Calculated properties

MACE-MPA-0 (machine-learned potential) predicts that cubic Ag1 Hf1 Zn2 (No. 225) has a polycrystalline longitudinal sound velocity of 4.069 km s⁻¹, an aggregate shear-wave velocity V_S of 2.182 km s⁻¹ and a θ_D from the mean sound velocity of 283.3 K. r²SCAN predicts that tetragonal Cu1 Gd1 Mg2 (No. 139) has a polycrystalline longitudinal sound velocity of 3.655 km s⁻¹, an aggregate shear-wave velocity V_S of 1.758 km s⁻¹ and a θ_D from the mean sound velocity of 214.7 K. GGA-PBEsol predicts that VCo2Pt (P4/mmm) has a polycrystalline longitudinal sound velocity of 6.108 km s⁻¹, an aggregate shear-wave velocity V_S of 3.554 km s⁻¹ and a θ_D from the mean sound velocity of 515.3 K. PET-MAD-S 1.6 (machine-learned potential) gives cubic Ag1 F6 Lu1 Rb2 (No. 225) a polycrystalline longitudinal sound velocity of 3.523 km s⁻¹, an aggregate shear-wave velocity V_S of 1.652 km s⁻¹ and a θ_D from the mean sound velocity of 210.1 K.